DFT results

CaVNiP2 (I-4m2, No. 119) | DFT-r2SCAN | number of 3d electrons per vanadium atom in filled states 4.1 | E_F-referenced center of mass of the occupied V 3d partial DOS -2.15 eV | number of 3d electrons per nickel atom in filled states 8.9 | E_F-referenced center of mass of the occupied Ni 3d partial DOS -2.24 eV | number of 3p electrons per phosphorus atom in filled states 4.1 | E_F-referenced center of mass of the occupied P 3p partial DOS -4.03 eV